{"compound": "near-interface oxygen vacancy in a-HfO2/a-In3GaZn2O8", "system": "in the amorphous In3GaZn2O8, 2.9 Å away from interface 1", "method": "TASK", "remark": "one site in one model; the glass itself may hold the carrier; includes a wider rearrangement of the stack; a lower structure may be missing; the same calculation in HSE06 missed its lab check", "E_t − E_v (+2/0), a-In3GaZn2O8 [eV]": 2.02}
{"compound": "substitutional aluminum (Al_In) with additional hydrogen near the a-Al2O3/a-In3GaZn2O8 heterointerface", "system": "in the amorphous In3GaZn2O8, 2.3 Å away from interface 1", "method": "TASK", "remark": "one site in one model; a metastable level in HSE06; the glass itself may hold the carrier; the same calculation in HSE06 missed its lab check", "E_t − E_v (0/-1), a-In3GaZn2O8 [eV]": 1.83}